Simulation summary

MgCdZnS3 (Cm), H(i)⁰, 36-atom cell | r²SCAN | largest shift of a host atom 0.641 Å
Ba2MgB2S6 (C2/m), Ba(i)⁰, 33-atom cell, from the pure elements | r2SCAN+D4 | formation energy -0.64 eV
Cs2RbFeF6(110) (Fm-3m), 9.7 Å film | HSE | largest spin moment on one atom 4.271 μB
VPd(001) (P4/nmm), 17.8 Å film | BEEF-vdW | work function 5.01 eV